Q: What does rev-vdW-DF2 give for the surface reaction RhCl(CO)<sub>2</sub>_ads → Rh(CO)<sub>2</sub>_ads + Cl_ads on Rh(111) with 6.0 × 10¹⁴ cm⁻² of preadsorbed H (1.01 nm² cell)?
A: The length of the breaking Rh-Cl bond in the transition state is 2.64 Å, the abs(ν<sub>imag</sub>) at the TS, rigid slab is 58 1/cm, the q<sub>ads</sub>(TS), net Bader charge is -0.67 e and the ZPE difference between transition state and initial state is -0.02 eV.